Calculated properties

tungsten molybdenum boride (WMo3B4) (Amm2) by r2SCAN => principal EFG component Vzz at the W site 3.92 ×10²¹ V/m², quadrupole asymmetry parameter for tungsten 0.49
Ba2Rh5Sn4 (Fmmm) by r2SCAN => principal EFG component Vzz at the Ba site 9.62 ×10²¹ V/m², quadrupole asymmetry parameter for barium 0.94, magnitude of CQ(Ba) 54.9 MHz, highest nuclear quadrupole resonance frequency of barium 31.2 MHz, principal EFG component Vzz at the Sn site -16.4 ×10²¹ V/m², quadrupole asymmetry parameter for tin 0.52